First-principles data

Q: What does r2SCAN give for NaNbSe2 (P63/mmc)?
A: The specific heat c_v at 298 K is 0.340 kJ/(kg K).

Q: What does r2SCAN give for the magnesium scandium indium sulfide MgScInS₄ (Imma)?
A: The specific heat c_v at 298 K is 0.504 kJ/(kg K).

Task: estimate the r²SCAN+rVV10 result for thallium(III) iodate (R3̄).
Answer: specific heat c_v at 298 K 0.346 kJ/(kg K)

Q: What does r2SCAN give for BaNp(PO4)2 (C2/c)?
A: The specific heat c_v at 298 K is 0.361 kJ/(kg K).